We ran DFT-r2SCAN on H_i in 2H-molybdenum(IV) sulfide [P63/mmc] (total magnetization (μB): 1 for q = 0, 0 for q = -1) (remark: such energies were too low in their lab check) and found that its vertical photoionization energy (electron release from charge -1) is 0.22 eV, its vertical emission energy if radiative (hole capture at charge -1) is 0.77 eV and its vertical photoionization energy (hole release from charge 0) is 0.94 eV.

We ran HISS on Zr on Si's site next to a vacancy of Si in alpha-quartz SiO2 [P3221] (net spin 0 μB at charge -2 and 1 μB at charge -3, in a metastable form at charge -2) (remark: it has rearranged away from the named sites; the same atoms are lower as another defect; a lower electronic state was found; one charge is never the lowest (negative U); an unsure charge correction; such values missed their lab check) and found that its vertical photoionization energy (electron release from charge -3) is 7.18 eV and its vertical emission energy if radiative (hole capture at charge -3) is 1.79 eV.

We ran DFT-r2SCAN on B_N in h-boron nitride (total magnetization (μB): 1 for q = -1, 0 for q = -2) (remark: such energies were too low in their lab check) and found that its vertical photoionization energy (electron release from charge -2) is 1.82 eV and its vertical emission energy if radiative (hole capture at charge -2) is 2.97 eV.

We ran DFT-HSE06 on Mg_Ti in anatase titanium(IV) oxide [I41/amd] (total magnetization (μB): 1 for q = +1, 0 for q = 0) (remark: the same atoms are lower as another defect; the host also self-traps holes; such energies were too low in their lab check) and found that its vertical photoionization energy (hole release from charge +1) is 2.39 eV.

When Si_Al in α-aluminium oxide [R-3c] (total magnetization (μB): 0 for q = +1, 1 for q = 0) is calculated with HISS (remark: one charge is never the lowest (negative U); such values missed their lab check), the vertical photoionization energy (electron release from charge 0) is 4.23 eV and the vertical emission energy if radiative (hole capture at charge 0) is 5.21 eV.

When the (Ga_Hf + V_O) complex in hafnium zirconate (HfZrO4) [Pc] (on the O sublattice with 2 Hf and 1 Zr neighbours, average bond length 2.11 Å, total magnetization 0 μB for q = -1 and 1 μB for q = -2) is calculated with HISS (remark: such values missed their lab check), the vertical photoionization energy (electron release from charge -2) is 1.63 eV.

When V_P in gallium monophosphide (GaP) (total magnetization (μB): 0 for q = -1, 1 for q = -2) is calculated with DFT-HSE06 (remark: one charge is never the lowest (negative U); such energies were too low in their lab check), the vertical photoionization energy (electron release from charge -2) is 0.47 eV and the vertical emission energy if radiative (hole capture at charge -2) is 1.78 eV.

We ran DFT-r2SCAN on V_F in alpha-calcium difluoride (total magnetization (μB): 1 for q = 0, 0 for q = -1) (remark: such energies were too low in their lab check) and found that its vertical photoionization energy (electron release from charge -1) is 1.73 eV and its vertical emission energy if radiative (hole capture at charge -1) is 6.30 eV.

When a Sc-on-Si substitution neighboring a vanadium-on-Si substitution in 4H-carborundum [P63mc] (kk configuration on Si sites, total magnetic moment 1 μ_B for q = -1 and 2 μ_B for q = -2) is calculated with DFT-HSE06 (remark: the pair isn't bound at some charges; such energies were too low in their lab check), the vertical photoionization energy (electron release from charge -2) is 0.85 eV, the vertical emission energy if radiative (hole capture at charge -2) is 2.29 eV and the vertical photoionization energy (hole release from charge -1) is 3.11 eV.

When the (W_Hf + H_i) complex in baddeleyite-type hafnium dioxide (net magnetization 2 μB (q = +1), 1 μB (q = 0), metastable geometry for q = +1) is calculated with DFT-r2SCAN (remark: the spin is unsure; a lower electronic state was found; such energies were too low in their lab check), the vertical photoionization energy (electron release from charge 0) is 4.56 eV.

When Co_La in hexagonal lanthanum(III) oxide (net magnetization 3 μB (q = -1), 2 μB (q = -2), metastable geometry for q = -2) is calculated with DFT-HSE06 (remark: it has rearranged away from the named sites; such energies were too low in their lab check), the vertical photoionization energy (electron release from charge -2) is 2.70 eV.

When V_O in zircon-type ZrSiO4 (net magnetization 1 μB (q = -1), 0 μB (q = -2), metastable geometry for q = -1) is calculated with DD-r2SCAN (remark: the spin is unsure; a lower electronic state was found; such values missed their lab check), the vertical photoionization energy (electron release from charge -2) is 1.97 eV and the vertical emission energy if radiative (hole capture at charge -2) is 5.71 eV.

When the (As_Ge + Bi_Ge) complex in germanium (Ge) (total magnetization (μB): 0 for q = +2, 1 for q = +1) is calculated with HISS (remark: one charge is never the lowest (negative U); the pair isn't bound at some charges; such values missed their lab check), the vertical photoionization energy (electron release from charge +1) is 0.64 eV and the vertical emission energy if radiative (hole capture at charge +1) is 0.42 eV.

When the (Zn_Al + V_N) complex in aluminium nitride (AlN) (total magnetization (μB): 1 for q = -1, 0 for q = -2) is calculated with DD-r2SCAN (remark: a lower electronic state was found; such values missed their lab check), the vertical photoionization energy (electron release from charge -2) is 1.39 eV and the vertical emission energy if radiative (hole capture at charge -2) is 5.26 eV.

When Sb on Si's site next to interstitial C in diamond cubic Si [Fd-3m] (net spin 1 μB at charge 0 and 0 μB at charge -1) is calculated with DFT-r2SCAN (remark: one charge would lose its carrier to a band; such energies were too low in their lab check), the vertical photoionization energy (electron release from charge -1) is 0.13 eV and the vertical emission energy if radiative (hole capture at charge -1) is 0.64 eV.

When F_O in α-beryllium monoxide (total magnetization (μB): 0 for q = -1, 1 for q = -2) is calculated with DFT-r2SCAN (remark: one charge is never the lowest (negative U); one charge would lose its carrier to a band; such energies were too low in their lab check), the vertical photoionization energy (electron release from charge -2) is 1.87 eV and the vertical emission energy if radiative (hole capture at charge -2) is 6.69 eV.

When H_i in alpha-quartz germanium oxide [P3121] (total magnetization (μB): 0 for q = +1, 1 for q = 0) is calculated with DFT-HSE06 (remark: one charge is never the lowest (negative U); such energies were too low in their lab check), the vertical photoionization energy (electron release from charge 0) is 2.76 eV and the vertical emission energy if radiative (hole capture at charge 0) is 2.83 eV.

When the (W_In + F_i) complex in monoclinic indium gallium zinc oxide (InGaZnO4) [P2/m] (ordered cation arrangement, at the In site with 6 O nearest neighbours, mean distance 2.19 Å, net magnetization 0 μB in charge state +2 and 1 μB in charge state +1, metastable structure in charge state +1) is calculated with DFT-HSE06 (remark: such energies were too low in their lab check), the vertical photoionization energy (electron release from charge +1) is 1.71 eV and the vertical emission energy if radiative (hole capture at charge +1) is 1.31 eV.

When the (B_Si + V_N) complex in β-trisilicon tetranitride [P63/m] (at the N site with 3 Si neighbors (average distance 1.73 Å), spin moment 1 μB in the -1 charge state and 0 μB in the -2 charge state) is calculated with DFT-r2SCAN (remark: one charge is never the lowest (negative U); the pair isn't bound at some charges; such energies were too low in their lab check), the vertical photoionization energy (electron release from charge -2) is 2.92 eV and the vertical emission energy if radiative (hole capture at charge -2) is 2.07 eV.

When Ti_Zr in m-zirconium oxide (total magnetization (μB): 2 for q = +2, 1 for q = +1) is calculated with DFT-HSE06 (remark: the same atoms are lower as another defect; the host also self-traps holes; such energies were too low in their lab check), the vertical photoionization energy (hole release from charge +2) is 1.76 eV.

We ran DFT-r2SCAN on Ir_Zn in zinc monoxide (ZnO) (total magnetization (μB): 2 for q = +1, 3 for q = 0) (remark: one charge would lose its carrier to a band; such energies were too low in their lab check) and found that its vertical photoionization energy (electron release from charge 0) is 0.87 eV and its vertical emission energy if radiative (hole capture at charge 0) is 0.39 eV.

We ran DD-r2SCAN on F on O's site next to a vacancy of In in bixbyite In2O3 [Ia-3] (on the In site with 6 O neighbours at a mean 2.19 Å, net spin 1 μB at charge +1 and 0 μB at charge 0) (remark: one charge is never the lowest (negative U); such values missed their lab check) and found that its vertical photoionization energy (electron release from charge 0) is 2.68 eV.

When Fe_Y in cubic yttrium(III) oxide (at the Y site with 6 O neighbors (average distance 2.28 Å), spin moment 3 μB in the +2 charge state and 4 μB in the +1 charge state) is calculated with DFT-HSE06 (remark: the host also self-traps holes; such energies were too low in their lab check), the vertical photoionization energy (hole release from charge +2) is 1.89 eV.